DFT results

- GeSi₃O₈ (space group P321), P321-ordered, unlike-pair fraction 12%: r2SCAN E − E(P3 ordering) -4.421 meV per atom